DFT-r2SCAN predicts that Nb3P2 (space group P4/m, tetragonal) has a shear modulus of 110 GPa and a Young's modulus of 278 GPa.
DFT-r2SCAN predicts that Sc12Co6Al (space group Im-3, cubic) (temperature: 300) (remark: without scattering by electrons or spins; metallic, and in good metals electrons carry most of the heat; the lattice part leaves out scattering by electrons, so may be too high) has a lattice thermal conductivity in its best direction at 300 K by the Boltzmann equation in r2SCAN of 2.58 W/(m K), a mean lattice thermal conductivity with one isotope of each element at 300 K by the Boltzmann equation in r2SCAN of 2.58 W/(m K), a lattice thermal conductivity along a at 300 K by the Boltzmann equation in r2SCAN of 2.58 W/(m K), a lattice thermal conductivity along b at 300 K by the Boltzmann equation in r2SCAN of 2.58 W/(m K) and a lattice thermal conductivity along c at 300 K by the Boltzmann equation in r2SCAN of 2.58 W/(m K).
As measured, Fe2O3 (R-3c) has a saturation moment per atom of 0.002 μB (α (hematite), in a saturating field, along perpendicular to [111], weak ferromagnetic moment of canted antiferromagnet). DFT-r2SCAN gives α-Fe2O3 a magnetic moment of 0.00 μB per atom.
DFT-r2SCAN predicts that Sr2EuBiO6 (space group P21/c, monoclinic) has a bulk modulus of 124 GPa.